First-principles data

1. Zn4Ga3Al5O16 (space group P1): HSE06 hybrid DFT computed energy band gap 4.11 eV
2. Ga2GeTe2 (space group P-3m1): HSE06 hybrid DFT computed direct gap E_g^dir 0.91 eV, computed band gap including spin-orbit coupling 0.76 eV
3. Bi2Ge2S5 (space group Pnma), (201) surface plane: r2SCAN meta-GGA (remark: may be polar) surface formation energy 0.20 J/m^2
4. MgNb2O6 (space group P3): r2SCAN meta-GGA net magnetization 0.00 μB per atom